{"formula": "Cu4SnP10", "sg": "R3m", "xc": "r²SCAN", "density [g cm⁻³]": 4.18, "energy above the convex hull of competing phases [meV/atom]": -24, "cohesive energy of the solid [eV per atom]": 3.69}
{"formula": "WP4", "sg": "C2/c", "xc": "r²SCAN", "E_form [eV per atom]": -0.3}
{"formula": "AlMn4GeC2", "sg": "P-6m2, No. 187", "xc": "r2SCAN+rVV10", "specific surface energy of the easiest face in its most favourable termination [J m-2]": 1.40, "work function of the most stable termination of the lowest-energy surface [eV]": 5.09}
{"formula": "CuSi(1 1 0) slab", "sg": "Immm, No. 71", "xc": "r²SCAN", "γ_surf [J m-2]": 0.9}